First-principles data

Within MS1, the (100) surface of PdAu (Pmma) (9.3 Å film) (remark: doubtful: it includes the strain energy of another functional's geometry) is found to have a surface energy per unit area of 1.15 J m-2.
As substituting for Ti in tetragonal PbTiO3 (P4mm) (1 in 8) was studied in WC (remark: doubtful: it includes the strain energy of another functional's geometry), where its substitution energy equals 7.65 eV.
Within r2SCAN+SOC, a cadmium-on-aluminum substitution in Ti₃AlC (R3̄m, no. 166) (site fraction 1/7) is found to have a near-Fermi-level density of states (DOS, window half-width ≈ 0.4 eV) of 0.623 states/eV per atom.
A neutral missing bismuth atom (site 2 of 2) in Sc₄AsSbBi₂ (P2/m, no. 10) (supercell size: 32 atoms) was studied in r2SCAN meta-GGA, where its near-Fermi-level density of states (DOS, window half-width ≈ 0.4 eV) equals 0.284 states/eV per atom.
A (010) slab of Be₂HgZnS₄ (Cm, no. 8) (film thickness 9.2 Å) was studied in HSE06 hybrid DFT, where its IP equals 6.49 eV.
The (11-20) surface of CdGaSbTe (R3m) (4.4 Å film) was studied in DFT (PBEsol), where its surface energy per unit area equals 0.33 J m-2.
Within r2SCAN meta-GGA, neutral hydrogen at an interstitial site in La₂ScPdO₆ (C2/m, no. 12) (30-atom supercell, elemental reference states) is found to have a defect formation enthalpy ΔHf of -0.38 eV.
A neutral Te vacancy (site 3 of 3) in MgZn5S3Te3 (P3m1) (36-atom cell, from the pure elements) was studied in MS1 (remark: doubtful: it includes the strain energy of another functional's geometry), where its defect formation enthalpy ΔHf equals 2.03 eV.
Within PET-OMat-S+D3(BJ) (machine-learned potential), a (001) slab of ScAgTe₂ (P4̄2₁m, no. 113) (film thickness 13.7 Å) is found to have a surface energy per unit area of 0.53 J m-2.
A hafnium-on-vanadium substitution in A15 V₃Au (site fraction 1/24) was studied in r2SCAN meta-GGA (remark: doubtful), where its substitution energy equals -0.89 eV.
A gallium-on-manganese substitution in In₂MnZnF₆ (Fm3̄m, no. 225) (site fraction 1/4) was studied in HSE06 hybrid DFT (remark: doubtful: the moment doesn't fit the electron count, so bands are partly filled on this k-mesh), where its computed largest Eg near the Fermi energy equals 3.453 eV, its computed energy gap between occupied and unoccupied states equals 0.000 eV, its net spin magnetization integrated over the cell equals 14.75 μB and its maximum local spin moment equals 4.637 μB.
The (010) surface of Ba2N2F (C2/c) (6.2 Å film) was studied in BLYP, where its WF equals 0.18 eV.